Computed values

r2SCAN+rVV10 gives InSnCrF6 (P3, No. 143) (remark: doubtful) an energy of formation of -2.58 eV/atom.
GAM gives RbO2Cl (C2/c, No. 15) (remark: doubtful: it includes the strain energy of another functional's geometry) an energy of formation of -0.60 eV/atom.